Within WC, CuHf2P3 [P-4m2] is found to have a computed band gap of 0.00 eV.

Pt3STeSe4 [P1, triclinic] was studied in r²SCAN+D3(BJ), where its computed band gap equals 0.00 eV.

Within HSE06, Ba2ZnF6 [P-3m1, trigonal] is found to have a computed band gap of 8.14 eV.

Nb2O2IBr3 [P1, triclinic] (+3% [010] uniaxial strain, lateral dimensions fixed) was studied in optB88-vdW, where its computed band gap equals 0.56 eV.

Within mBJ, Mg2AgSb [Fm-3m, cubic] is found to have a computed band gap of 0.00 eV.

Within rSCAN, MgTiZn6 [P4/mmm] is found to have a computed band gap of 0.00 eV.

Ta5V [P4/mmm, tetragonal] was studied in r²SCAN, where its computed band gap equals 0.00 eV.

Within WC, Ba2CN2Cl2 [C2/m, monoclinic] (in the unit cell of Sr2CN2Cl2) is found to have a computed band gap of 4.14 eV.